Calculated properties

Formula & Space group & Case & Theory & Remark & Result \\
\hline
PtAu2 & P-3m1 & - & r2SCAN+rVV10 & - & volume 16.4 Å³/atom \\
ZrSnO4 & Cmmm & Sc on Zr's site & derived from HSE06, and from the study of a defect (r2SCAN, against HSE06's band edges, with one trapped carrier's self-interaction removed) & - & distance of the dopant's acceptor level from the nearer band edge 0.64 eV \\
C3NbZr2 & Pnma, no. 62 & - & DFT-r2SCAN & 100% if the elements aren't told apart & share of the equilibrium shape on its main form of face 67 % \\
Sc4CS2 & Cmmm & - & r2SCAN+rVV10 & - & shear modulus 67 GPa; Young's modulus 162 GPa \\